Simulation summary

Pb4 S4 Se3 Sn4 Te1 (space group R3m) by PET-OMat-S (machine-learned potential) -> bulk modulus B_0 32 GPa